DFT results

When a Zn atom (with a share of the trapped electrons; neighbours O at 1.91 and 1.93 Å; nearest metal In at 2.61 Å; 1.48 Å from the defect) at an O vacancy holding one H (charge -1; as H on metal; the missing O was bonded to 2 In and 1 Ga; nearest metals Zn at 1.5 Å, In at 1.9 Å, Zn at 2.1 Å, Zn at 2.6 Å and Ga at 3.0 Å) in InGaZnO4 (amorphous, quench rate = 270 K/ps) is calculated with LAK ΔSCF on r²SCAN geometries (remark: not checked against measurements; a learned potential made the glass; metals trap two of the electrons, and in HSE06 such forms are almost never as stable as charge +1; includes a lasting rearrangement of the glass; without the cell's charged background, about 0.2 eV higher per unit of positive charge), the core-level Zn 2p binding-energy shift (relative to its element's mean in the defect-free film) is 0.35 eV.